DFT results

Q: What does DFT-PBEsol give for the (110) surface of thortveitite-type In2Ge2O7 (C2/m) (5.3 Å film) (remark: doubtful: it includes the strain energy of another functional's geometry)?
A: The surface energy is 1.11 J m-2.

Q: What does DFT-PBEsol give for the (0 1 0) surface plane of Ni₂SiGe (Pmc2₁, No. 26) (16.9 Å film)?
A: The surface energy is 2.27 J m-2.

Task: estimate the DFT-PBE result for the (1 1 0) surface plane of ScInN₂ (P4/mmm, No. 123) (4.6 Å film).
Answer: surface energy 0.86 J m-2

Task: estimate the DFT (LDA) result for the (101̄0) surface plane of wurtzite InN (9.2 Å film) (remark: doubtful: it includes the strain energy of another functional's geometry).
Answer: surface energy 1.47 J m-2

Q: What does DFT (LDA) give for the (112̄0) surface plane of InGaAs₂ (P3m1, No. 156) (6.2 Å film) (remark: doubtful: it includes the strain energy of another functional's geometry)?
A: The surface energy is 0.64 J m-2.

Task: estimate the PBEsol+D3(BJ) result for the (112̄0) surface plane of Cd₂AsCl (P3m1, No. 156) (6.7 Å film) (remark: doubtful: it includes the strain energy of another functional's geometry).
Answer: surface energy 0.38 J m-2

Task: estimate the PBEsol+D3(BJ) result for the (110) surface of chalcopyrite MgSiAs2 (I-42d) (10.5 Å film) (remark: doubtful: it includes the strain energy of another functional's geometry).
Answer: surface energy 1.00 J m-2

Task: estimate the DFT-PBE result for the (1 0 0) surface plane of AgCuAu₂Sn₂ (Immm, No. 71) (4.0 Å film).
Answer: surface energy 0.60 J m-2